First-principles data

SevenNet-l3i5 (machine-learned potential) gives AlGaSnO5 in P2/m a heat of formation of -2.1 eV/atom.